First-principles data

crystal; symmetry; case; theory; remark; result
BaNiGa; P-6m2; -; DFT-LDA; -; formation energy -0.23 eV per atom
AuLiNi6Pt4; #139; -; AM05; -; magnetic moment 0.35 μB per atom
Ga4SnSb2S; I-42m; -; r2SCAN meta-GGA; -; volume 26.9 Å³ per atom
Cu3Te; Pm-3m; -; optB86b-vdW; -; "density of states within about 0.2 eV of the Fermi level 0.218 states/eV per atom; mean Fermi velocity 9.479 10⁵ m/s"
Ti4SiSn; C2/m; -; r2SCAN+SOC; -; volume 16.8 Å³ per atom
Mo3V3N4; #99; -; PET-OMat-S (machine-learned potential); -; bulk modulus 278 GPa
NbV2C2; R-3m; -; MACE-MPA-0 (machine-learned potential); -; "shear modulus (Hill average) 112.5 GPa; Young's modulus (Hill average) 290.2 GPa; elastic constant C11 420.2 GPa; elastic constant C12 110.4 GPa; elastic constant C13 151.4 GPa; elastic constant C33 401.3 GPa"
Ge5C; #4; +4.5% strain along the [010] axis, no transverse cell relaxation; HISS; doubtful: it relaxed to a cell whose proportions differ from the given one's by over 8%; "energy relative to the unstrained cell 11.70 meV/atom; uniaxial stress, positive in tension 4.894 GPa"
yavapaiite-type HfBaP2O8; -; -; GW (G0W0@HSE06); -; calculated band gap 8.14 eV
Mg3Te2Se; #71; -; HSE06 hybrid DFT; -; calculated band gap 1.11 eV
Al2PAs; Pmc21; at 6 GPa; GLLB-SC; -; calculated smallest direct gap 2.901 eV
vacancy-ordered double perovskite cesium titanium(IV) chloride; -; -; HSE06 hybrid DFT; -; calculated smallest direct gap 3.645 eV
L11 NiCu; -; -; HSE06 hybrid DFT; doubtful; magnetic moment 0.54 μB per atom
GaAlZn2Ag2Se6; #1; -; BEEF-vdW; doubtful: the gap is so narrow that the bands may be inverted; hole mass (harmonic mean over directions) 0.945 m_e
Mo3Ti3Ge2Si; #189; uniaxially strained by +1% along [0001]; HSE06 hybrid DFT; -; calculated band gap 0.00 eV
Cu2HfSTe2; C2/m; -; r2SCAN meta-GGA; -; "density 7.067 g/cm³; mean distance to the nearest neighbour 2.479 Å; lattice constant a 19.54 Å; lattice constant b 3.988 Å; lattice constant c 7.228 Å; β of the conventional cell 98.42 °"